Na₃LaY₂Te₆ (C2/m, monoclinic) / r2SCAN+rVV10 / bulk modulus: 33 GPa
Ca₃Pd₂Ge₇ (Cmmm, orthorhombic) / r²SCAN / unscreened intraband plasma energy: 4.96 eV / lowest of the three principal unscreened plasma energies: 2.94 eV / lowest plasmon energy: 14.10 eV / quasi-static Q_LSPR (−ε1/ε2) at 633 nm: 0.60 / solar absorptance at zero transmittance: 34 % / visible light transmittance of a 10 nm film: 29 %